Simulation summary

Task: estimate the r2SCAN meta-GGA result for Al-doped MgZnO2 (Pmc2₁) with 3.12% of the Zn sites replaced by Al (6.6×10²⁰ cm⁻³) (non-SOC calculation, ordered alloy host at its undoped r2SCAN lattice constants, periodic neutral impurity array) (remark: the same calculation in HSE06 missed its lab check).
Answer: optical effective mass along a (undoped host with as many electrons in rigid bands) 0.429 m_e, optical effective mass along b (undoped host with as many electrons in rigid bands) 0.448 m_e and optical effective mass along c (undoped host with as many electrons in rigid bands) 0.439 m_e